Task: estimate the r2SCAN result for MnHgSe2 (space group P63/mmc).
Answer: lattice constant a 3.541 angstrom and unit-cell edge length c 19.07 angstrom

Q: What does SevenNet-l3i5 (machine-learned potential) give for As substituting for O in LaYO3 (space group P-6m2) (1 in 18)?
A: The ΔE_sub is 6.09 eV.

Task: estimate the PBEsol result for Cl substituting for Te (3-fold site) in a sheet of As2Te3 (16.7% Cl) (remark: doubtful).
Answer: workfunction 4.76 eV

Q: What does OFR2 give for the neutral Ge vacancy (VGe) (next to 4 Sn) in SnGe3Si (space group P1) (supercell of 30 atoms)?
A: The density of states within about 0.4 eV of the Fermi energy is 0.219 states/eV per atom.